Calculated properties

[Hf(C2O4)2(OH)(H2O)2]⁻(aq), pentagonal bipyramidal, singlet, ligand bound by 4 carboxyl O; ligand, in any protonation state: oxalate; B3LYP-D4/C-PCM with no outer waters; bond distance from hafnium to the nearest carboxyl oxygen of the ligand 2.169 Å; longest Hf–O(carboxyl) bond length 2.191 Å; length of the Hf–O(H) bond 1.966 Å; r_min(Hf–O_water) 2.268 Å; d_max(Hf–OH2) 2.297 Å